compound & symmetry & case & theory & lowest Γ-point phonon frequency excluding acoustic modes (imaginary reported as negative) [cm⁻¹] \\
\hline
As$_2$Ga$_2$In$_5$P$_5$ & R3m & - & DFT-HSE06 & 31.83 \\
Pd$_2$PtSc & P4/mmm & at a pressure of 15 GPa & HISS & 146.9 \\